Simulation summary

- amorphous Ga-Zn oxide (Ga:Zn = 1:2), Zn atom (bonded to 3 O; to 4 O without the defect; 2.49 Å from the defect) at an O vacancy (charge +2; the missing O was bonded to 1 Ga and 3 Zn; nearest metals Zn at 2.5 Å, Zn at 2.7 Å, Zn at 2.8 Å, Zn at 2.9 Å and Ga at 3.0 Å): r2SCAN (remark: such values missed their lab check; a learned potential made the glass; includes a lasting rearrangement of the glass) ⁶⁷Zn NQCC (C_Q) 58.5 MHz, EFG asymmetry parameter η 0.20
- Ag (Fm$\bar{3}$m), ruthenium diffusion via vacancies, on Ag's site, paired with a vacancy of Ag: optB86b-vdW on r2SCAN geometries magnetic moment of the ruthenium atom in the minimum-energy configuration 0 μ_B